rhombohedral BiAlO3 in R3c, -2.25% biaxial strain in the (0001) plane | DFT-LDA | conduction-band effective mass 0.34 m_0
Mg3GaAlO6 in R3m, +1% uniaxial strain along [0001] | r²SCAN+rVV10 | conduction-band effective mass 0.36 m_0
Al4 S1 Se3 in No. 156 | PBE+D3(BJ) | conduction-band effective mass 0.68 m_0
MgZn6O7 in Imm2 | GGA-PBE | conduction-band effective mass 0.17 m_0
Li1 Mg1 P1 in No. 189 | GGA-PBEsol (remark: doubtful: the gap is so narrow that the bands may be inverted) | conduction-band effective mass 0.30 m_0
Hf1 K2 Mg1 O4 in No. 12, uniaxial strain ε = +1% along [001] | GGA-PBEsol | conduction-band effective mass 0.76 m_0
InCrO3 in Pna21, +0.8% biaxial strain in the (100) plane | GGA-PBE | conduction-band effective mass 0.35 m_0
O2 Zr1 in No. 12 | LAK | conduction-band effective mass 2.33 m_0
Ba1 O6 Pb1 Zr2 in No. 25 | rVV10 (remark: doubtful) | conduction-band effective mass 0.86 m_0
Mg1 Te2 Zn1 in No. 8 | GGA-PBEsol | conduction-band effective mass 0.13 m_0
C4 Si1 Sn3 in No. 215, (001) biaxial strain, ε = -0.5% | MS2 | conduction-band effective mass 0.44 m_0
ferroelectric NaNO₂, uniaxial strain ε = +1% along [010] | GGA-PBE | conduction-band effective mass 3.14 m_0
Al3 In1 Mg2 O8 in No. 8, (100) biaxial strain, ε = -2.4% | GGA-PBEsol | conduction-band effective mass 0.34 m_0
In3 Ru1 in No. 136, uniaxial strain ε = -1.5% along [110] | GGA-PBE (remark: doubtful: the gap is so narrow that the bands may be inverted) | conduction-band effective mass 0.78 m_0
ZrTiN2O in Cc, -1% biaxial strain in the (001) plane | r²SCAN | conduction-band effective mass 1.27 m_0
Ge1 O8 Si3 in No. 5, uniaxial strain ε = -2.4% along [100] | GGA-PBEsol | conduction-band effective mass 0.60 m_0
Mo1 S1 Se1 in No. 156 | DFT-LDA | conduction-band effective mass 0.62 m_0
Cu1 In1 O8 W2 in No. 15, ε_biax = +2.4% in the (100) plane, all other strains zero | GGA-PBEsol (remark: doubtful) | conduction-band effective mass 1.46 m_0
Cr1 Na1 O2 in No. 12 | mBJ (remark: doubtful) | conduction-band effective mass 1.95 m_0
orthorhombic Ag2SO4 in Fddd, -3% biaxial strain in the (100) plane, other dimensions held | r²SCAN | conduction-band effective mass 0.47 m_0
Al5 As5 B2 P2 in No. 160 | GGA-PBE | conduction-band effective mass 0.11 m_0
ScCu2AlO4 in C2/m, +1.5% biaxial strain in the (001) plane | GGA-PBEsol | conduction-band effective mass 0.63 m_0
rhombohedral CsGeBr₃ in No. 160 | DFT-LDA (remark: doubtful: the result may have an error that comes from the set-up or the analysis) | conduction-band effective mass 0.12 m_0
Ga2 Se1 Te1 in No. 164 | DFT-LDA (remark: doubtful: the gap is so narrow that the bands may be inverted) | conduction-band effective mass 0.05 m_0